DFT results

1. P on Si's site with added H near the interface of HfO2/SiO2 on Si0.75Ge0.25(001) strained to Si, Si0.75Ge0.25 side, 3.1 Å from interface 1, i.e. the upper (001) face of Si0.75Ge0.25 meeting SiO2: DFT-r2SCAN (remark: one site in one model; the passivant doesn't stay bonded at the defect; not checked against measurements) binding energy (positive if bound) relative to interstitial H 6.6 Å into the Si0.75Ge0.25 (Fermi level at the VBM of Si0.75Ge0.25) 0.44 eV, binding energy (positive if bound) relative to interstitial H 6.6 Å into the Si0.75Ge0.25 (Fermi level at mid-gap of Si0.75Ge0.25) 1.01 eV, binding energy (positive if bound) relative to interstitial H 6.6 Å into the Si0.75Ge0.25 (Fermi level at the CBM of Si0.75Ge0.25) 1.03 eV